Calculated properties

Crystal  Space group  Case  Functional  Remark  Energy above the most favorable binding site at the step [eV]
Al1 Ni1  Pm3̄m, cubic  atomic C_ads on the (110) face, unreconstructed, with the step along [1-11], on the vicinal (5 4 -1) surface with terraces 10.5 Å wide, one C per 9.9 Å of step, with C at the step, bonded to 1 Ni of the step's foot, 1 Al of the step's edge, 1 Al of the terrace and 1 Al of the step's foot  GGA-PBEsol  not checked against measurements; on a coarse k-mesh; may be a saddle  0.52